Simulation summary

| formula | space group | functional | result |
|---|---|---|---|
| Ag2SnSe2 | C2/c | r²SCAN+rVV10 | interband ε2 (3 eV) 12; interband ε2 (5 eV) 7.2 |
| Sr2Mg3Pd2 | C2/m | DFT-r2SCAN | interband ε2 (3 eV) 5.6; interband ε2 (5 eV) 3.1 |
| Cu2Zn3Ga | C2/m | DFT-r2SCAN | interband ε2 (0.5 eV) 57; interband ε2 (0.75 eV) 45; interband ε2 (1 eV) 36; interband ε2 (1.25 eV) 26; interband ε2 (1.5 eV) 22; interband ε2 (2 eV) 27 |
| hexagonal Nb₄AgGaC₂ | P-6m2, #187 | DFT-r2SCAN | interband ε2 (0.5 eV) 60; interband ε2 (0.75 eV) 54; interband ε2 (1 eV) 44; interband ε2 (1.25 eV) 34; interband ε2 (1.5 eV) 24; interband ε2 (2 eV) 16 |
| Ca2NiZn2 | Ibam | DFT-r2SCAN | interband ε2 (3 eV) 7.0; interband ε2 (5 eV) 3.9 |
| tetragonal MoIrGa | I4mm, #107 | DFT-r2SCAN | interband ε2 (0.5 eV) 24; interband ε2 (0.75 eV) 24; interband ε2 (1 eV) 28; interband ε2 (1.25 eV) 30; interband ε2 (1.5 eV) 22; interband ε2 (2 eV) 32 |
| cubic Ga₁₇Al₁₂ | I-43m, #217 | DFT-r2SCAN | interband ε2 (3 eV) 6.1; interband ε2 (5 eV) 1.2 |
| hexagonal Hf₃PtAl₃Si₂ | P-62m, #189 | DFT-r2SCAN | interband ε2 (3 eV) 17; interband ε2 (5 eV) 11 |
| tetragonal TaAgAu₄ | P4/mmm, #123 | DFT-r2SCAN | interband ε2 (0.5 eV) 60; interband ε2 (0.75 eV) 58; interband ε2 (1 eV) 53; interband ε2 (1.25 eV) 32; interband ε2 (1.5 eV) 28; interband ε2 (2 eV) 13 |
| hexagonal Sc₃PdAl₃Si₂ | P-62m, #189 | DFT-r2SCAN | interband ε2 (0.5 eV) 34; interband ε2 (0.75 eV) 16; interband ε2 (1 eV) 23; interband ε2 (1.25 eV) 23; interband ε2 (1.5 eV) 23; interband ε2 (2 eV) 23 |
| tetragonal Fe₂PdAu | P4/mmm, #123 | DFT-r2SCAN | interband ε2 (0.5 eV) 81; interband ε2 (0.75 eV) 43; interband ε2 (1 eV) 39; interband ε2 (1.25 eV) 30; interband ε2 (1.5 eV) 25; interband ε2 (2 eV) 16 |
| tetragonal CaRuIrAs₂ | I-4m2, #119 | DFT-r2SCAN | interband ε2 (3 eV) 10; interband ε2 (5 eV) 9.6 |
| Sc3Cu4Sn2Si2 | Immm | DFT-r2SCAN | interband ε2 (3 eV) 18; interband ε2 (5 eV) 9.7 |
| orthorhombic La₂GaSi | Amm2, #38 | DFT-r2SCAN | interband ε2 (3 eV) 15; interband ε2 (5 eV) 8.1 |
| monoclinic Ag₅Te₂Se₂ | C2/m, #12 | r²SCAN+rVV10 | interband ε2 (0.5 eV) 25; interband ε2 (0.75 eV) 11; interband ε2 (1 eV) 11; interband ε2 (1.25 eV) 12; interband ε2 (1.5 eV) 11; interband ε2 (2 eV) 8.4 |
| B32 LiIn | - | DFT-r2SCAN | interband ε2 (3 eV) 25; interband ε2 (5 eV) 2.4 |
| hexagonal InNb₃S₆ | P6₃/mcm, #193 | DFT-r2SCAN | interband ε2 (3 eV) 11; interband ε2 (5 eV) 12 |
| tetragonal SrCrNiAs₂ | I-4m2, #119 | DFT-r2SCAN | interband ε2 (3 eV) 9.6; interband ε2 (5 eV) 7.2 |
| rhombohedral BaCaMg₂In₄ | R-3m, #166 | DFT-r2SCAN | interband ε2 (0.5 eV) 43; interband ε2 (0.75 eV) 41; interband ε2 (1 eV) 45; interband ε2 (1.25 eV) 45; interband ε2 (1.5 eV) 37; interband ε2 (2 eV) 27 |
| Au4In2AlSn3 | P3m1 | DFT-r2SCAN | interband ε2 (3 eV) 10; interband ε2 (5 eV) 4.2 |
| tetragonal CrPdAl₂ | P4/mmm, #123 | DFT-r2SCAN | interband ε2 (0.5 eV) 39; interband ε2 (0.75 eV) 25; interband ε2 (1 eV) 17; interband ε2 (1.25 eV) 15; interband ε2 (1.5 eV) 16; interband ε2 (2 eV) 16 |
| tetragonal Ni₄Rh₅ | I4/mmm, #139 | DFT-r2SCAN | interband ε2 (0.5 eV) 169; interband ε2 (0.75 eV) 94; interband ε2 (1 eV) 65; interband ε2 (1.25 eV) 53; interband ε2 (1.5 eV) 42; interband ε2 (2 eV) 27 |
| monoclinic BaPdScSe₃ | P2₁/m, #11 | r²SCAN+rVV10 | interband ε2 (3 eV) 6.9; interband ε2 (5 eV) 6.3 |
| orthorhombic TiRu₃P₂ | Pmc2₁, #26 | DFT-r2SCAN | interband ε2 (0.5 eV) 24; interband ε2 (0.75 eV) 27; interband ε2 (1 eV) 23; interband ε2 (1.25 eV) 31; interband ε2 (1.5 eV) 38; interband ε2 (2 eV) 34 |
| Ca2PtCuAl4 | Amm2 | DFT-r2SCAN | interband ε2 (3 eV) 13; interband ε2 (5 eV) 4.5 |
| monoclinic Pd₆Pt₂Sn | C2/m, #12 | DFT-r2SCAN | interband ε2 (0.5 eV) 109; interband ε2 (0.75 eV) 64; interband ε2 (1 eV) 43; interband ε2 (1.25 eV) 35; interband ε2 (1.5 eV) 29; interband ε2 (2 eV) 19 |
| tetragonal TmNi₄As₂ | P4₂/mnm, #136 | DFT-r2SCAN | interband ε2 (3 eV) 9.8; interband ε2 (5 eV) 8.4 |
| cubic PtZn₄ | Im-3m, #229 | DFT-r2SCAN | interband ε2 (3 eV) 12; interband ε2 (5 eV) 6.9 |
| Ca2IrCuN | P4/mmm | DFT-r2SCAN | interband ε2 (0.5 eV) 16; interband ε2 (0.75 eV) 10; interband ε2 (1 eV) 15; interband ε2 (1.25 eV) 24; interband ε2 (1.5 eV) 17; interband ε2 (2 eV) 12 |
| NaBaPt2Pb4 | Amm2 | DFT-r2SCAN | interband ε2 (3 eV) 14; interband ε2 (5 eV) 6.3 |
| AgZnAl2 | R-3m | DFT-r2SCAN | interband ε2 (3 eV) 14; interband ε2 (5 eV) 2.5 |
| tetragonal LaSc₂Ag | P4mm, #99 | DFT-r2SCAN | interband ε2 (0.5 eV) 83; interband ε2 (0.75 eV) 48; interband ε2 (1 eV) 47; interband ε2 (1.25 eV) 34; interband ε2 (1.5 eV) 26; interband ε2 (2 eV) 17 |